monoclinic HgC4N2H4Cl2 (C2/m) | r2SCAN+rVV10 | electrons per atom (filled shells, Hg 5d) 10 | band centre from the valence band top (filled shells, Hg 5d) -5.16 eV | electrons per atom (filled shells, C 2p) 2.7 | band centre from the valence band top (filled shells, C 2p) -5.80 eV | electrons per atom (filled shells, N 2p) 3.6 | band centre from the valence band top (filled shells, N 2p) -5.09 eV
rhombohedral Sb2TeSe2 (R-3m) | r2SCAN+rVV10 shifted to the HSE06 gap | refractive index at long wavelengths 5.34 | electronic permittivity 28.5 | refractive index at 589 nm 5.91 | birefringence at long wavelengths 0.353 | birefringence at 589 nm 1.595 | onset of direct absorption at 1 per μm 0.82 eV
orthorhombic Mn3Fe (Pmm2) | r²SCAN | states at the Fermi level 0.61 per eV per atom
rhombohedral Rb3KCdCl6 (R-3c) | r2SCAN+rVV10 | distance to the next valence band 0.00 eV
monoclinic silver indium tungstate (P2/c) | r²SCAN | elastic constant (C11) 157 GPa | elastic constant (C12) 82.5 GPa | elastic constant (C13) 90.1 GPa | elastic constant (C22) 148 GPa | elastic constant (C23) 76.6 GPa | elastic constant (C33) 219 GPa
triclinic Zn3Si4O10(OH)2 (P-1) | r2SCAN+rVV10 | electron effective mass 0.46 electron masses
orthorhombic Ce2Ni7P4 (Pmn21) | r²SCAN | electrons per atom (filled shells, P 3p) 3.7 | band centre from the Fermi level (filled shells, P 3p) -4.86 eV
monoclinic Li3IBr2 (Cc) | HSE | computed least direct gap 5.55 eV | computed band gap with spin-orbit coupling 5.31 eV | computed least direct gap with spin-orbit coupling 5.31 eV
tetragonal VW4Si10 (I4/mmm) | r²SCAN | bulk modulus 225 GPa
CsAlTe2 (C2/c) | r2SCAN + spin-orbit coupling | r2SCAN gap with the coupling 2.41 eV
hexagonal KYO2 (P63/mmc) | r²SCAN | electron density of states mass 1.7 m_e | effective density of conduction states at 300 K 5.6e+19 per cm³ | distance to the next conduction band 0.46 eV | hole mass 3.5 m_e | hole density of states mass 12 m_e | effective density of valence states at 300 K 1e+21 per cm³
orthorhombic Pr2Zn5Pb (Cmcm) | r²SCAN | resistivity times mean free path along worst axis 60.6 ×10⁻¹⁶ Ω m²
orthorhombic Ti3CoIr2Ga2Al (Amm2) | r²SCAN | nearest neighbours (Co–Al) 2.43 Å | nearest neighbours (Co–Ga) 2.44 Å | nearest neighbours (Ir–Al) 2.59 Å | nearest neighbours (Ti–Ir) 2.66 Å | nearest neighbours (Ti–Co) 2.67 Å
Cu2FeInSe4 (I-42m) | r²SCAN | nearest neighbours (Cu–Se) 2.41 Å | nearest neighbours (Fe–Se) 2.41 Å | nearest neighbours (In–Se) 2.61 Å
Ce2NiO2Se2 (P-4m2) | r²SCAN | interband ε2 (3 eV) 2.6 | interband ε2 (5 eV) 5.7
monoclinic Tl2Ho2USe6 (C2/m) | r2SCAN+rVV10 | band centre from the valence band top (filled shells, U 5f) -0.58 eV | electrons per atom (filled shells, Se 4p) 4.5 | band centre from the valence band top (filled shells, Se 4p) -2.39 eV
orthorhombic Sr4SnBiO (Cmcm), tin-119 Mössbauer spectra | r2SCAN+rVV10 | isomer shift against CaSnO3 or SnO2 (Sn) 1.98 mm/s | quadrupole splitting (Sn) -0.97 mm/s | field gradient Vzz (Sn) 11.5 ×10²¹ V/m² | field gradient's asymmetry (Sn) 0.34
triclinic C10H10N2NaO4ReS2 (P-1) | r2SCAN+rVV10 | distance to the next valence band 0.00 eV
monoclinic SmTbEr2N4 (P2/m) | r²SCAN | hole mass (along b) 0.46 m_e | hole mass (at 11° from [101]) 0.49 m_e | hole mass (at 11° from [10−1]) 0.51 m_e
orthorhombic Sc3Ni3In (Cmcm) | r²SCAN | mean Bader basin volume (Sc) 11.8 Å³ | mean Bader basin volume (Ni) 20.3 Å³ | mean Bader basin volume (In) 22.6 Å³
hexagonal SrPd4In6 (P-6m2) | r²SCAN | mean Bader charge (Sr) 1.41 e | mean Bader charge (Pd) -0.84 e | mean Bader charge (In) 0.33 e
Sr4GaTaO8 (Cmmm) | r²SCAN | quadrupole coupling size (Ta) 695 MHz | highest NQR line (Ta) 149 MHz
AcPtI (P-3m1) | r2SCAN+rVV10 | mean Bader charge (Pt) -1.18 e | mean Bader charge (Ac) 1.89 e | mean Bader charge (I) -0.71 e
monoclinic CaMgSn (P21/m) | r2SCAN + spin-orbit coupling | valence spin splitting 0.00 meV | valence spin splitting coefficient α 0.00 eV Å | conduction spin splitting 0.00 meV | conduction spin splitting coefficient α 0.00 eV Å